Calculated properties

DFT (r2SCAN) predicts that the (110) surface of LiCo2Ge [Fm-3m] (ending in LiCo2Ge over LiCo2Ge) has a direction-averaged surface stress (tensile positive) of 0.3 N/m.